We ran DFT-PBEsol on tetragonal AlGa4As5 (I-4) (remark: without LO-TO splitting) and found that its highest zone-center phonon frequency is 346 cm⁻¹.
When CdTe (-1% biaxial strain parallel to (110)) is calculated with PET-OMAD-S (machine-learned potential), the energy relative to the unstrained cell is 1.348 meV/atom and the mean in-plane stress, positive in tension is -0.638 GPa.
We ran DFT-PBEsol on trigonal NiAg2In (P3m1) and found that its density of states within about 0.2 eV of the Fermi level is 0.531 states/eV per atom and its mean Fermi velocity is 5.470 10⁵ m/s.
When CuZn3O4 (C2/m) (-1.5% biaxial strain in the (001) plane, other dimensions held) is calculated with DFT-PBE, the largest spin moment on one atom is 0.620 μB.
We ran DFT-PBE on orthorhombic Zr2GeSiO8 (Imm2) and found that its hole mass (harmonic mean over directions) is 1.819 m_e.
We ran rev-vdW-DF2 on orthorhombic WSnSe4 (Pmn21) (at 2 GPa) and found that its lattice constant a is 3.544 Å, its lattice constant b is 6.862 Å, its lattice constant c is 11.49 Å, its density is 7.349 g/cm³, its mean distance to the nearest neighbour is 2.546 Å and its shortest distance from Sn to its first shell of neighbours is 2.712 Å.
When orthorhombic RhIrO4 (Cmmm) (+1.6% [001] uniaxial strain) is calculated with DFT-PBEsol, the longest distance from Rh to its first shell of neighbours is 1.993 Å and the mean transverse strain is -0.537 %.
When orthorhombic HfVRe (Imma) ([001]–[100] shear strain: +3%) is calculated with DFT-PBE, the density of states within about 0.2 eV of the Fermi level is 0.501 states/eV per atom.